Calculated properties

* GeBiSbTe4 (space group R3m, rhombohedral): r2SCAN hole effective mass (harmonic mean over directions) 0.470 m₀
* SnGe2Si3C6 (space group P-62m, hexagonal): GFN1-xTB (tight binding) (remark: doubtful) hole effective mass (harmonic mean over directions) 0.870 m₀
* ordered Ge0.5Si0.5O2 (space group P21, monoclinic): PBE (remark: doubtful) hole effective mass (harmonic mean over directions) 2.884 m₀
* cesium iridium copper carbide (Cs4IrCuC4) (space group P-3m1, trigonal): PBEsol hole effective mass (harmonic mean over directions) 0.603 m₀
* PbNCSCl (space group P21/m, monoclinic): LDA (remark: doubtful) hole effective mass (harmonic mean over directions) 0.951 m₀
* Fe4SbAs3S4 (space group P1): r2SCAN (remark: doubtful) hole effective mass (harmonic mean over directions) 1.357 m₀
* Ti4Pt4Sn3Pb (space group P-43m): PBE hole effective mass (harmonic mean over directions) 0.723 m₀
* InGa2Al2Sb5 (space group R3m): r2SCAN hole effective mass (harmonic mean over directions) 0.113 m₀
* Ga3Al2As4Sb (space group Imm2, orthorhombic): r2SCAN hole effective mass (harmonic mean over directions) 0.146 m₀
* PbSbAsO6 (space group P312, trigonal): AM05 hole effective mass (harmonic mean over directions) 0.675 m₀
* In2Al2GaAs4Sb (space group Cm, monoclinic): PBEsol hole effective mass (harmonic mean over directions) 0.077 m₀, energy relative to the composition-weighted average of In2Ga3As4Sb and In2Al3As4Sb in their Cm forms 8.282 meV atom⁻¹
* I-copper tungsten sulfide (space group I-42m, tetragonal), freestanding sheet, 2-layer-thick film: LDA hole effective mass (harmonic mean over directions) 0.795 m₀